Within DFT-HSE06, GaAlS3 (P-3m1) is found to have a calculated bandgap of 2.8 eV.

In2P2O7 (P21/c) was studied in DFT-HSE06, where its calculated bandgap equals 4.8 eV.

(As4S5)(S8)3 (P1) was studied in DFT-HSE06, where its calculated bandgap equals 3.2 eV.

Tl2PdSnSe4 (I4/mcm) was studied in DFT-HSE06, where its calculated bandgap equals 0.7 eV.

Sr3Ca3CuNi4O15 (R3) was studied in DFT-r2SCAN, where its calculated bandgap equals 0.9 eV.

Within DFT-HSE06, Ca2Be(SO4)F4 (Amm2) is found to have a calculated bandgap of 8.2 eV.

Within HSE06 with spin-orbit coupling, Ba5BeB2N6 (I4/mmm) is found to have a calculated bandgap of 2.2 eV.

Within DFT-HSE06, NdHfSbO6 (P312) (remark: 4f levels left out) is found to have a calculated bandgap of 5.2 eV.

Within DFT-r2SCAN, Mn2Co3Al (Cmmm) is found to have a calculated bandgap of 0.0 eV.

CaB2C2 (I4/mcm) was studied in GW (G0W0 from r2SCAN), where its calculated bandgap equals 1.0 eV.

Within r2SCAN+rVV10, Rh2Ga3As4 (P-4m2) is found to have a calculated bandgap of 0.0 eV.

BiBeO(PO4) (P21/c) was studied in DFT-HSE06, where its calculated bandgap equals 4.1 eV.

Within DFT-HSE06, Lu2Co2O7 (Fd-3m) is found to have a calculated bandgap of 2.2 eV.

Within DFT-HSE06, MgAl3C2N (P63/mmc) is found to have a calculated bandgap of 3.0 eV.

BaMg3GeBiI (P-3m1) was studied in DFT-HSE06, where its calculated bandgap equals 0.8 eV.

Within DFT-HSE06, Nd7O8Te2 (I4mm) (remark: 4f levels left out) is found to have a calculated bandgap of 0.0 eV.